Computed values

We ran WC on MgZnSe2 (P3m1) and found that its lowest optical phonon at the zone centre (negative if imaginary) is 50.08 cm⁻¹.
We ran r2SCAN+D3(BJ) on NbSe2Br2 (P-1) and found that its lowest optical phonon at the zone centre (negative if imaginary) is 60.94 cm⁻¹.